| compound | symmetry | functional | remark | result |
|---|---|---|---|---|
| Y$_2$TiPd$_3$Ga$_4$ | No. 115 | r2SCAN meta-GGA | - | stiffness matrix element C$_{11}$ 120 GPa; stiffness matrix element C$_{12}$ 102 GPa; stiffness matrix element C$_{13}$ 107 GPa; stiffness matrix element C$_{33}$ 144 GPa; stiffness matrix element C$_{44}$ 37.4 GPa; stiffness matrix element C$_{66}$ 36.6 GPa |
| Y$_2$CoInC | No. 123 | r2SCAN meta-GGA | - | stiffness matrix element C$_{11}$ 184 GPa; stiffness matrix element C$_{12}$ 27.1 GPa; stiffness matrix element C$_{13}$ 52.5 GPa; stiffness matrix element C$_{33}$ 238 GPa; stiffness matrix element C$_{44}$ 60.0 GPa; stiffness matrix element C$_{66}$ 25.3 GPa |
| CaSeO$_4$ (calcium selenate) | No. 88 | r2SCAN meta-GGA | - | stiffness matrix element C$_{11}$ 160 GPa; stiffness matrix element C$_{12}$ 69.5 GPa; stiffness matrix element C$_{13}$ 54.9 GPa; stiffness matrix element C$_{33}$ 124 GPa; stiffness matrix element C$_{44}$ 41.1 GPa; stiffness matrix element C$_{66}$ 52.2 GPa |
| Sr2NiRh | R3m | r2SCAN+rVV10 | - | stiffness matrix element C$_{11}$ 79.2 GPa; stiffness matrix element C$_{12}$ 32.9 GPa; stiffness matrix element C$_{13}$ 7.4 GPa; stiffness matrix element C$_{33}$ 34.9 GPa; stiffness matrix element C$_{44}$ 3.6 GPa; stiffness matrix element C$_{14}$ 1.4 GPa |
| PdAg4Au7 | P-1 | r2SCAN meta-GGA | - | stiffness matrix element C$_{24}$ 0.5 GPa; stiffness matrix element C$_{25}$ 11.7 GPa; stiffness matrix element C$_{26}$ -0.2 GPa; stiffness matrix element C$_{34}$ -1.7 GPa; stiffness matrix element C$_{35}$ -1.2 GPa; stiffness matrix element C$_{36}$ -0.6 GPa |
| SrMgCuGa$_2$ | No. 44 | r2SCAN meta-GGA | - | stiffness matrix element C$_{11}$ 99.1 GPa; stiffness matrix element C$_{12}$ 24.0 GPa; stiffness matrix element C$_{13}$ 40.0 GPa; stiffness matrix element C$_{22}$ 104 GPa; stiffness matrix element C$_{23}$ 44.7 GPa; stiffness matrix element C$_{33}$ 86.8 GPa |
| CoIr$_5$ | No. 189 | r2SCAN meta-GGA | - | stiffness matrix element C$_{11}$ 580 GPa; stiffness matrix element C$_{12}$ 212 GPa; stiffness matrix element C$_{13}$ 223 GPa; stiffness matrix element C$_{33}$ 576 GPa; stiffness matrix element C$_{44}$ 125 GPa |
| La$_6$BiAs$_2$Se$_3$ | No. 12 | r2SCAN+rVV10 | - | stiffness matrix element C$_{11}$ 156 GPa; stiffness matrix element C$_{12}$ 23.0 GPa; stiffness matrix element C$_{13}$ 27.0 GPa; stiffness matrix element C$_{22}$ 120 GPa; stiffness matrix element C$_{23}$ 66.7 GPa; stiffness matrix element C$_{33}$ 112 GPa |
| HfZr$_6$Zn$_2$ | No. 2 | r2SCAN meta-GGA | - | stiffness matrix element C$_{44}$ 39.2 GPa; stiffness matrix element C$_{55}$ 21.7 GPa; stiffness matrix element C$_{66}$ 40.7 GPa; stiffness matrix element C$_{14}$ 6.1 GPa; stiffness matrix element C$_{15}$ 10.7 GPa; stiffness matrix element C$_{16}$ -8.8 GPa |
| SrPdAgIn | No. 160 | r2SCAN meta-GGA | - | stiffness matrix element C$_{11}$ 110 GPa; stiffness matrix element C$_{12}$ 58.5 GPa; stiffness matrix element C$_{13}$ 22.6 GPa; stiffness matrix element C$_{33}$ 56.3 GPa; stiffness matrix element C$_{44}$ 15.5 GPa; stiffness matrix element C$_{14}$ -0.2 GPa |
| Tc$_5$Si$_3$ | No. 140 | r2SCAN meta-GGA | - | stiffness matrix element C$_{11}$ 461 GPa; stiffness matrix element C$_{12}$ 240 GPa; stiffness matrix element C$_{13}$ 177 GPa; stiffness matrix element C$_{33}$ 434 GPa; stiffness matrix element C$_{44}$ 102 GPa; stiffness matrix element C$_{66}$ 111 GPa |
| Ca$_2$Cu$_2$HfS$_5$ | No. 12 | r2SCAN meta-GGA | - | stiffness matrix element C$_{11}$ 111 GPa; stiffness matrix element C$_{12}$ 42.5 GPa; stiffness matrix element C$_{13}$ 47.1 GPa; stiffness matrix element C$_{22}$ 163 GPa; stiffness matrix element C$_{23}$ 32.9 GPa; stiffness matrix element C$_{33}$ 85.8 GPa |
| Mn$_2$PtCu | No. 119 | r2SCAN meta-GGA | - | stiffness matrix element C$_{11}$ 205 GPa; stiffness matrix element C$_{12}$ 134 GPa; stiffness matrix element C$_{13}$ 109 GPa; stiffness matrix element C$_{33}$ 199 GPa; stiffness matrix element C$_{44}$ 96.3 GPa; stiffness matrix element C$_{66}$ 107 GPa |
| Ca$_2$HgO$_2$Br$_2$ | No. 12 | r2SCAN meta-GGA | - | stiffness matrix element C$_{44}$ 5.9 GPa; stiffness matrix element C$_{55}$ 14.3 GPa; stiffness matrix element C$_{66}$ 10.5 GPa; stiffness matrix element C$_{15}$ 12.3 GPa; stiffness matrix element C$_{25}$ -0.5 GPa; stiffness matrix element C$_{35}$ 6.2 GPa |
| C13H11ClO3 | P21 | r2SCAN+rVV10 | - | stiffness matrix element C$_{46}$ -3.4 GPa |
| La$_4$Ir$_2$Cu | No. 12 | r2SCAN meta-GGA | - | stiffness matrix element C$_{11}$ 62.9 GPa; stiffness matrix element C$_{12}$ 38.3 GPa; stiffness matrix element C$_{13}$ 39.1 GPa; stiffness matrix element C$_{22}$ 83.4 GPa; stiffness matrix element C$_{23}$ 46.0 GPa; stiffness matrix element C$_{33}$ 70.7 GPa |
| Sm2Co3Ga9 | Cmcm | r2SCAN meta-GGA | - | stiffness matrix element C$_{11}$ 227 GPa; stiffness matrix element C$_{12}$ 92.5 GPa; stiffness matrix element C$_{13}$ 56.1 GPa; stiffness matrix element C$_{22}$ 226 GPa; stiffness matrix element C$_{23}$ 65.6 GPa; stiffness matrix element C$_{33}$ 195 GPa |
| C$_{22}$H$_{24}$N$_4$O$_4$Zn | No. 2 | r2SCAN+rVV10 | - | stiffness matrix element C$_{11}$ 37.4 GPa; stiffness matrix element C$_{12}$ 12.7 GPa; stiffness matrix element C$_{13}$ 18.9 GPa; stiffness matrix element C$_{22}$ 14.4 GPa; stiffness matrix element C$_{23}$ 9.1 GPa; stiffness matrix element C$_{33}$ 21.6 GPa |
| Ca$_3$Pd$_2$Ga$_2$ | No. 57 | r2SCAN meta-GGA | - | stiffness matrix element C$_{44}$ 35.8 GPa; stiffness matrix element C$_{55}$ 36.8 GPa; stiffness matrix element C$_{66}$ 21.4 GPa |
| lithium tungstate(IV) | - | r2SCAN meta-GGA | - | stiffness matrix element C$_{46}$ -1.0 GPa |
| Fe2V3Sb(PO4)6 | P1 | r2SCAN+U | - | stiffness matrix element C$_{44}$ 53.9 GPa; stiffness matrix element C$_{55}$ 56.4 GPa; stiffness matrix element C$_{66}$ 54.6 GPa; stiffness matrix element C$_{14}$ 0.2 GPa; stiffness matrix element C$_{15}$ 10.5 GPa; stiffness matrix element C$_{16}$ 1.9 GPa |
| Mg$_4$P$_6$ON$_{12}$ | No. 217 | r2SCAN meta-GGA | - | stiffness matrix element C$_{11}$ 249 GPa; stiffness matrix element C$_{12}$ 108 GPa; stiffness matrix element C$_{44}$ 101 GPa |
| Zr$_3$NiRu$_2$ | No. 123 | r2SCAN meta-GGA | - | stiffness matrix element C$_{11}$ 303 GPa; stiffness matrix element C$_{12}$ 108 GPa; stiffness matrix element C$_{13}$ 112 GPa; stiffness matrix element C$_{33}$ 276 GPa; stiffness matrix element C$_{44}$ 63.4 GPa; stiffness matrix element C$_{66}$ 59.0 GPa |
| La2GaAl3 | Pmm2 | r2SCAN meta-GGA | - | stiffness matrix element C$_{11}$ 153 GPa; stiffness matrix element C$_{12}$ 34.4 GPa; stiffness matrix element C$_{13}$ 38.6 GPa; stiffness matrix element C$_{22}$ 91.3 GPa; stiffness matrix element C$_{23}$ 34.1 GPa; stiffness matrix element C$_{33}$ 155 GPa |
| LaPdSi$_3$ | No. 107 | r2SCAN meta-GGA | - | stiffness matrix element C$_{11}$ 174 GPa; stiffness matrix element C$_{12}$ 80.0 GPa; stiffness matrix element C$_{13}$ 78.6 GPa; stiffness matrix element C$_{33}$ 187 GPa; stiffness matrix element C$_{44}$ 70.8 GPa; stiffness matrix element C$_{66}$ 54.5 GPa |
| V8Ga3 | C2/m | r2SCAN meta-GGA | - | stiffness matrix element C$_{46}$ 1.1 GPa |
| Ba$_3$BiFe$_2$O$_8$ | No. 164 | r2SCAN+U | - | stiffness matrix element C$_{11}$ 131 GPa; stiffness matrix element C$_{12}$ 57.1 GPa; stiffness matrix element C$_{13}$ 52.6 GPa; stiffness matrix element C$_{33}$ 197 GPa; stiffness matrix element C$_{44}$ 31.1 GPa; stiffness matrix element C$_{14}$ -5.4 GPa |
| SrPt$_2$GeSb | No. 11 | r2SCAN meta-GGA | elastically unstable | stiffness matrix element C$_{44}$ 17.8 GPa; stiffness matrix element C$_{55}$ 38.6 GPa; stiffness matrix element C$_{66}$ 4.2 GPa; stiffness matrix element C$_{15}$ 7.7 GPa; stiffness matrix element C$_{25}$ -10.6 GPa; stiffness matrix element C$_{35}$ 3.2 GPa |
| SnBr4·5H2O | C2/c | r2SCAN+rVV10 | - | stiffness matrix element C$_{44}$ 8.5 GPa; stiffness matrix element C$_{55}$ 8.6 GPa; stiffness matrix element C$_{66}$ 4.6 GPa; stiffness matrix element C$_{15}$ -1.7 GPa; stiffness matrix element C$_{25}$ 0.6 GPa; stiffness matrix element C$_{35}$ -5.2 GPa |
| InGaSn$_4$ | No. 71 | r2SCAN meta-GGA | elastically unstable | stiffness matrix element C$_{11}$ 64.3 GPa; stiffness matrix element C$_{12}$ 21.5 GPa; stiffness matrix element C$_{13}$ 53.0 GPa; stiffness matrix element C$_{22}$ 96.1 GPa; stiffness matrix element C$_{23}$ 32.9 GPa; stiffness matrix element C$_{33}$ 65.1 GPa |
| Sr$_4$Ta$_2$O$_9$ | No. 176 | r2SCAN meta-GGA | - | stiffness matrix element C$_{11}$ 182 GPa; stiffness matrix element C$_{12}$ 88.2 GPa; stiffness matrix element C$_{13}$ 59.0 GPa; stiffness matrix element C$_{33}$ 116 GPa; stiffness matrix element C$_{44}$ 42.8 GPa |
| La$_4$MgIn | No. 12 | r2SCAN meta-GGA | - | stiffness matrix element C$_{46}$ -1.2 GPa |